Computed values

Crystal; Symmetry; Case; Method; Computed bandgap energy [eV]
Nb4Mo8IrRh3; Cm, monoclinic; +1.5% biaxial strain in the (001) plane; HSE06; 0.00